{"compound": "WC-type MoN", "space_group": "P-6m2", "method": "SevenNet-0 (machine-learned potential)", "energy of formation [eV per atom]": -0.42, "expt.": "MoN (phase not stated): formation enthalpy = -17 kcal/mol"}
{"compound": "Ru3Pd", "space_group": "Pm-3m", "method": "PET-OMAD-S (machine-learned potential)", "transverse speed of sound in a polycrystal [km/s]": 3.670, "elastic Debye temperature [K]": 508.6}
{"compound": "NaSbTe2", "space_group": "R-3m", "method": "LDA", "volume [Å³ per atom]": 29.8}
{"compound": "Pd", "system": "+2.4% uniaxial strain along [001]", "method": "GFN1-xTB (tight binding)", "energy relative to the unstrained cell [meV/atom]": -0.242, "uniaxial stress, positive in tension [GPa]": 0.302}
{"compound": "NiAl2", "space_group": "P-3m1", "method": "PET-OMat-S (machine-learned potential)", "energy of formation [eV per atom]": -0.32}
{"compound": "WVN2", "space_group": "P-6m2", "method": "PBE", "remark": "without LO-TO splitting", "top optical phonon [cm⁻¹]": 609}
{"compound": "MoTiN2", "space_group": "P-6m2", "method": "PBEsol", "volume [Å³ per atom]": 9.5}
{"compound": "Ba", "space_group": "Fm-3m", "method": "PBE", "remark": "doubtful", "Poisson's ratio (Hill average)": 0.288, "expt.": "Ba (bcc, Im-3m): Poisson's ratio = 0.28 (polycrystal, derived from measured elastic moduli)"}
{"compound": "Be2SeS", "space_group": "P-4m2", "method": "PBEsol", "volume [Å³ per atom]": 15.5}
{"compound": "Cu3Sn", "space_group": "P63/mmc", "method": "LDA", "density of states within about 0.2 eV of the Fermi level [states/eV per atom]": 0.248}
{"compound": "GaAl2N3", "space_group": "I4/mmm", "system": "+1% uniaxial strain along [100]", "method": "revTPSS", "volume [Å³ per atom]": 8.8}
{"compound": "rocksalt PbSe", "space_group": "Fm-3m", "system": "+1.5% uniaxial strain along [001]", "method": "PBEsol", "remark": "doubtful: the gap is so narrow that the bands may be inverted", "mean electron mass [electron masses]": 0.10, "expt.": "unstrained PbSe (Fm-3m): electron mass = 0.07 m_e (300 K)"}